Crystal & Case & Theory & Remark & Areal density of O(film)–Ru(electrode) contacts [per nm²] & Shortest contact distance between film O and electrode Ru atoms [Å] & Interatomic distance averaged over O(film)···Ru(electrode) contacts [Å] & Areal density of Zr(film)–Ru(electrode) contacts [per nm²] & Shortest contact distance between film Zr and electrode Ru atoms [Å] & Interatomic distance averaged over Zr(film)···Ru(electrode) contacts [Å] \\
\hline
a shorted capacitor of polar (Pca21) Hf0.5Zr0.5O2 (111) between Ru(0001) electrodes & 6 cation planes thick, ordered alloy, hcp Ru strained to fit the film, abrupt single-domain model, polarization counted from cubic fluorite, with 1/2 O removed for each outermost cation at its top interface, polarized away from the top interface, at the interface that the polarization points toward & r²SCAN+rVV10 & not checked against measurements & 6.6 & 2.04 & 2.09 & 17.7 & 2.95 & 3.39 \\